Crystal & Space group & Theory & Cell parameter a [Å] & Crystal density [g/cm³] & Mean nearest-neighbour (NN) spacing [Å] & Shortest Si–X distance (X in the first shell) [Å] & Maximum first-shell bond length around silicon [Å] \\
\hline
VCoSi & F-43m, cubic & r²SCAN & 5.381 & 5.881 & 2.330 & 2.330 & 2.330 \\